Computed values

monoclinic TaW$_3$S$_8$ (Cm), -2% isotropic strain within the (100) plane by PBE+D3(BJ) (remark: doubtful) → mean density of states in a window of roughly ±0.4 eV centred on E$_F$ 0.242 states/eV per atom